Formula	Symmetry	Case	Theory	Result
Rb₅ZnGeBr₃	#129	-	r2SCAN	net spin moment 0.00 Bohr magnetons per atom
KFeBr₃	#62	-	r²SCAN+U+rVV10	maximum altermagnetic spin splitting 0.07 eV; average altermagnetic spin splitting 0.006 eV; E(lowest non-altermagnetic order) − E(lowest altermagnetic order) 0.1 meV per magnetic atom
BaRuF₅	#19	gap: HSE06, wavelength: 589, thickness: 500	r²SCAN with independent particles and HSE06's gap, at 589 nm	real part of the refractive index at 589 nm (provided the direct gap exceeds the photon energy) 1.78; refractive-index anisotropy Δn at 589 nm (when below the direct energy gap) 0.112
Mg₂MoSe₃	#1	-	r²SCAN+rVV10	ΔH_f -1.07 eV/atom
Na₄CuNi₂MnF₁₂	#9	-	r2SCAN	volume per atom 11.9 Å^3/atom
Ir2Si3	Pbcn	-	r2SCAN	net spin moment 0.00 Bohr magnetons per atom
anti-CdI2-type Ti₂O	-	-	r2SCAN	volume per atom 12.1 Å^3/atom
LaAlGeS₅	#14	-	r²SCAN+rVV10	volume per atom 23.9 Å^3/atom